{"formula": "Ta2Nb2Ir5", "sg": "Immm", "xc": "DFT (LDA)", "remark": "doubtful: it includes the strain energy of another functional's geometry", "enthalpy of mixing ΔH_mix from the I4/mmm end members Ta₄Ir₅ and Nb₄Ir₅ [meV per atom]": 1.073}